| formula | system | method | remark | result |
|---|---|---|---|---|
| H/3C-SiC(001)-2×1 | reaction SiH3(g) + H* → SiH4(g) (abstraction by a radical) at a surface Si atom, 1.52 nm² surface cell | r²SCAN+rVV10 | - | zero-point correction to E<sub>a</sub> from the adsorbed state -0.11 eV; ZPE correction to the apparent activation barrier, measured from the separated reactants -0.06 eV; ZPE shift of the initial-state adsorption energy (before reaction) 0.05 eV; change in zero-point energy from the separated reactants to the separated products 0.04 eV |
| SiH3CH3 adsorbed on Si-terminated Mo3Si(110) precovered with 5.9 I per nm² | 1.35 nm² cell | rev-vdW-DF2 | this method missed its lab check on clean surfaces; it binds differently on the clean surface | ΔΔE_ads vs. clean surface (positive = weaker binding) 1.21 eV |
| rearranged configuration of a-Al<sub>2</sub>O<sub>3</sub> with surface OH after HCl adsorption at 0.9 molecules/nm² | 1.11 nm² surface cell | HSE06//r²SCAN+rVV10 | a rebuilt layer, which a real surface needn't reach; one patch of a glass that a learned potential made | CBM of the slab's upper half vs. vacuum -1.56 eV |
| bond-breaking step that turns adsorbed SiI<sub>3</sub> into adsorbed SiI<sub>2</sub> plus iodine adatom on Co/Si-terminated CoSi<sub>2</sub>(110) | - | harmonic transition-state theory on r²SCAN+rVV10//rev-vdW-DF2 | the same calculation in rev-vdW-DF2 missed its lab check on barriers; an adsorbate has partly split; no saddle, as the path falls straight to the products | base-10 logarithm of the per-site reverse rate constant in s⁻¹ at 300 °C and unit coverages 8.8 |
| amorphous InGaZnO_x (In/Ga/Zn molar ratio 1/3/6) | Zn atom (bonded to 4 O; 2.53 Å from the defect) at an O vacancy holding two H (charge +2; as one H on metal and a hydroxyl; the missing O was bonded to 1 Ga and 3 Zn; nearest metals Ga at 1.6 Å, Zn at 2.1 Å, Zn at 2.1 Å, Zn at 2.6 Å and In at 3.4 Å) | r²SCAN | such values missed their lab check; a learned potential made the glass | ⁶⁷Zn quadrupole coupling C_Q (eQV_zz/h) -28.0 MHz; EFG asymmetry parameter η 0.27 |
| amorphous Ga-Zn oxide (Ga:Zn = 2:1) | Zn atom (bonded to 4 O; 3.42 Å from the defect) at an O vacancy (charge +2; the missing O was bonded to 3 Ga; nearest metals Ga at 2.7 Å, Ga at 2.7 Å, Ga at 3.3 Å, Zn at 3.3 Å and Ga at 3.3 Å) | HSE06 on r²SCAN geometries | such values missed their lab check; a learned potential made the glass | ⁶⁷Zn quadrupole coupling C_Q (eQV_zz/h) 17.8 MHz |
| amorphous InGaZnO_x (In/Ga/Zn molar ratio 1/4/1) | 11 O atoms (those within 4 Å of the defect) at interstitial H (charge -1; as H on metal; nearest metals Zn at 1.7 Å, In at 1.8 Å, Ga at 2.8 Å, Ga at 2.9 Å and Ga at 3.4 Å) | r²SCAN | not checked against measurements; a learned potential made the glass; usually not the lowest form at this charge; without the cell's charged background, about 0.2 eV higher per unit of positive charge | initial-state contribution to the mean oxygen 1s binding-energy shift from the same atoms in the absence of the defect -0.17 eV |
| near-interfacial H_i defect in an a-La<sub>2</sub>O<sub>3</sub>/a-HfO<sub>2</sub> stack | d = 3.8 Å into a-HfO<sub>2</sub> from interface 1, configuration 1 O at q = +1 and 2 Hf + 2 La at q = -1, E<sub>F</sub> − E<sub>V</sub>(a-La<sub>2</sub>O<sub>3</sub>) = 0, H<sub>2</sub>-molecule chemical potential | HISS | one site in one model; its depth differs with its charge; not checked against measurements | defect formation energy E<sub>f</sub> for q = +1 -2.85 eV; defect formation energy E<sub>f</sub> for q = -1 4.20 eV |